Computed values

Within r²SCAN+rVV10 with HSE06 band edges, monolayer WSSe (S side down) on HfN(100) (remark: this method failed a lab check: a barrier's change between two contacts, against spectra) is found to have an electron barrier of 0.412 eV and a hole barrier of 1.518 eV. a GaSb(110)/AlInAs2(100) [zincblende (110)] stack was studied in hybrid DFT (HSE06) (remark: not checked against measurements), where its valence offset (film less substrate) equals 0.89 eV and its conduction offset (film less substrate) equals 0.12 eV. Within r²SCAN+rVV10, P63/mmc V2AlC(0001) on P6/mmm NbB2(10-11) is found to have a work of separation of 4.59 J/m², a shortest distance across of 2.16 Å and a contact potential of 0.43 eV. Within r²SCAN with HSE06's opening, the amorphous SiO2/largely crystalline HfO2 stack with an Bi–La oxide layer, 50% Bi and 50% La (remark: a learned potential made the glass) is found to have a computed slab gap of 4.377 eV. P63/mmc SrAgP(10-10) on F-43m ZnTe(100) was studied in r²SCAN+rVV10, where its work of separation equals 0.79 J/m², its shortest distance across equals 2.38 Å and its interface dipole equals -0.58 eV. Within DFT (r2SCAN), the a-Al0.5Ge0.5O1.5N0.17/GaN heterojunction (remark: a learned potential made the glass) is found to have an insulator density of 3.357 g/cm³ and an insulator's optical permittivity of 2.734. Within r²SCAN+rVV10 with HSE06 band edges, a Li2Se(110)/InGaO3(11-20) stack is found to have a valence offset (film less substrate) of 1.64 eV and a conduction offset (film less substrate) of 2.02 eV. Within hybrid DFT (HSE06), a MgSiAs2(001)/CdGeAs2(100) stack, lattice match 3 (remark: not checked against measurements) is found to have a valence offset (film less substrate) of -0.36 eV and a conduction offset (film less substrate) of 0.94 eV.